Compound & Symmetry & Theory & Density of electronic states g(E) within roughly 0.4 eV on either side of the Fermi level [states/eV per atom] \\
\hline
Sc4FeCo3 & I4/mmm, tetragonal & OFR2 & 0.706 \\
Mg2Cd2S3Te & Cmmm, orthorhombic & r2SCAN-L & 0.075 \\